{"compound": "monoclinic Cu₄Zn₂Sn₂SeS₃Te₄", "space_group": "Cm, #8", "method": "DFT (r2SCAN)", "mean distance from Sn to its 4 nearest neighbours [Å]": 2.645}